FeIn(BO3)2 [R-3] by r²SCAN+U -> density 4.91 g/cm³, energy above competing phases 3 meV/atom
VTi3C4 [R-3m] by r²SCAN -> density 5.14 g/cm³, energy above competing phases 12 meV/atom, cohesive energy 7.02 eV/atom, states at Fermi level 0.29 per eV per atom
Pd32C [Pm-3m], no spin by r²SCAN -> density 11.68 g/cm³, cohesive energy 4.18 eV/atom, states at Fermi level 1.827 per eV per atom
Ta2MgO4 [Pnnm] by r²SCAN -> density 9.63 g/cm³, energy above competing phases 48 meV/atom, cohesive energy 6.86 eV/atom
SrS3 (strontium trisulfide) [Aea2] by r²SCAN -> density 3.03 g/cm³, energy above competing phases 32 meV/atom, cohesive energy 3.85 eV/atom
La4Bi3Te [R-3m] by r²SCAN+rVV10 -> density 7.62 g/cm³, energy above competing phases 10 meV/atom, cohesive energy 4.84 eV/atom, states at Fermi level 0.31 per eV per atom
double perovskite calcium magnesium tungstate by r²SCAN -> density 5.52 g/cm³, energy above competing phases -22 meV/atom, cohesive energy 6.10 eV/atom
Cu2HgSnSeS3 [Cm] by r²SCAN -> density 5.84 g/cm³, energy above competing phases 27 meV/atom, cohesive energy 3.22 eV/atom
SmNaO2 [I41/amd] by r²SCAN -> density 5.82 g/cm³, energy above competing phases -108 meV/atom
Ti2HfN2 [Immm] by r²SCAN+rVV10 -> density 8.22 g/cm³, energy above competing phases -14 meV/atom, cohesive energy 6.96 eV/atom, states at Fermi level 0.40 per eV per atom
Sn2Zn2As3P [C2] by r²SCAN -> density 5.27 g/cm³, energy above competing phases 2 meV/atom, cohesive energy 2.94 eV/atom
Ag2Ca [P63/mmc] by r²SCAN -> density 6.45 g/cm³, energy above competing phases 18 meV/atom, cohesive energy 2.87 eV/atom, states at Fermi level 0.39 per eV per atom